Computed values

| compound | case | theory | remark | shortest interfacial C-Ta bond, adsorbate C to substrate Ta [Å] |
|---|---|---|---|---|
| dicobalt hexacarbonyl tert-butylacetylene adsorbed on bare Ta(110) | coverage 0.81 per nm², intact | vdW-DF2 | partly dissociated, with a bond stretched by over 18%; at best metastable, as a reacted form is lower in r2SCAN+rVV10 | 2.13 |
| MgCp2 adsorbed on bare θ-TaN(0001), ending in Ta | coverage 1.12 per nm², intact | rev-vdW-DF2 | partly dissociated, with a bond stretched by over 18%; the surface is metastable, as it has a lower form; at best metastable, as a reacted form is lower in r2SCAN+rVV10 | 2.09 |